Task: estimate the r2SCAN+rVV10 result for tetragonal AgMg2GeTe4 in I-42m.
Answer: formation energy -0.5 eV/atom